{"formula": "SiO2 with the CFI topology at a temperature of 370 K and a pressure of 4 bar", "xc": "PBE-D3(BJ)", "ΔE vs. quartz [kJ/mol per T]": 9.08}